Simulation summary

compound & space group & method & magnetization M [μB per atom] \\
\hline
CsLuCdTe3 & Cmcm & r²SCAN & 0.0 \\